Calculated properties

[LDA] SnGeSb4Te8 (#6), neutral Vac_Sb center (site 2 of 4), 28-atom cell, from the pure elements (remark: doubtful: it includes the strain energy of another functional's geometry): defect formation enthalpy ΔHf = 0.9 eV